Simulation summary

PdNiGa [P4/nmm], Zn substituting for Ga, 1 in 8 by PET-MAD-S 1.6 (machine-learned potential) → substitution energy 0.77 eV
NbSe2 [P63/mmc], In substituting for Nb (site 2 of 2), 1 in 12 by rVV10 → substitution energy 2.99 eV
Sr2TaNb4O9 [P4/mmm], C substituting for O (next to 2 Ta), 1 in 18 by r²SCAN+D3(BJ) → substitution energy 5.39 eV
SbBO3, Zn(Sb) defect in a sheet, 1 in 6 by r²SCAN+D3(BJ) → substitution energy 1.69 eV
Ca3Cu2Al7 [C2/m], Fe(Cu) defect, 1 in 6 by r²SCAN (remark: doubtful) → substitution energy 0.76 eV
Hg2Ge2P3As [C2], Si(P) defect (site 2 of 2), 1 in 12 by r²SCAN+rVV10 → substitution energy 0.99 eV
MgZn3Se2Te2 [P3m1], Sb(Zn) defect (next to 1 Se and 3 Te), 1 in 12 by LDA (remark: doubtful: it includes the strain energy of another functional's geometry) → substitution energy 2.51 eV
Zr3AlC2 MAX phase [P6_3/mmc], Sb(Zr) defect (6-fold site), 1 in 18 by r²SCAN+SOC → substitution energy 7.26 eV
Ba2UCuO6 [I4/m], F(O) defect (4-fold site), 1 in 18 by PBEsol → substitution energy -1.06 eV
Ge3Si [C2], As(Si) defect (next to 3 Ge and 1 Si), 1 in 6 by optB88-vdW (remark: doubtful: it includes the strain energy of another functional's geometry) → substitution energy 0.15 eV
Ti2ZnN [P63/mmc], Au substituting for Ti, 1 in 16 by SevenNet-l3i5 (machine-learned potential) → substitution energy 2.13 eV
IrCo2Ga [F-43m], Mn substituting for Co (next to 4 Co and 4 Ir), 1 in 16 by r²SCAN (remark: doubtful: it includes the strain energy of another functional's geometry) → substitution energy -1.46 eV
Sc3Pt2Al [C2/m], Cd(Al) defect, 1 in 6 by PBEsol → substitution energy 0.45 eV
In3Se4 [R-3m], Pt(In) defect (6-fold site), 1 in 12 by rVV10 → substitution energy 0.44 eV
fergusonite lutetium niobate, Ag(Nb) defect, 1 in 4 by PBEsol → substitution energy 12.21 eV
Ti7As2S2 [Imm2], Se(S) defect, 1 in 6 by PBEsol → substitution energy 0.96 eV
OII-hafnium oxide, Pd(Hf) defect, 1 in 8 by HSE06 → substitution energy 10.94 eV
Ba4SrGaAl5 [P-6m2], In(Ga) defect, 1 in 4 by TM (remark: doubtful: it includes the strain energy of another functional's geometry) → substitution energy -0.35 eV
BiTeO4 [P1], Sb(Bi) defect (site 3 of 3), 1 in 8 by PBEsol (remark: doubtful: the cell isn't fully relaxed) → substitution energy 0.00 eV
4Hc-tantalum diselenide, Sn(Se) defect (site 1 of 4), 1 in 24 by r²SCAN+D3(BJ) → substitution energy 2.30 eV
perovskite zinc metagermanate [Pnma], B substituting for Zn, 1 in 8 by r²SCAN → substitution energy 1.26 eV
Ag9Al2Sn [P4/mmm], Ni substituting for Al, 1 in 4 by r²SCAN → substitution energy 0.96 eV
LiCuGa2Se4 [I-42m], Zn(Ga) defect, 1 in 10 by r²SCAN → substitution energy 0.47 eV
CaCuO2 [P4/mmm], Nb substituting for Cu, 1 in 8 by MACE-MPA-0 (machine-learned potential) → substitution energy -2.99 eV